DFT results

r2SCAN run on interstitial H in amorphous In-Ga-Zn oxide (In:Ga:Zn = 5:1:6), 162-atom sample no. 4 (remark: a learned potential made the glass; not checked against measurements; the RPA puts such levels lower in energy) finished: transition level below conduction band (+1/-1, between each charge's most stable site, counting only the hydride at -1) = -1.10 eV, transition level below conduction band (+1/-1, between each charge's most stable site) = -0.90 eV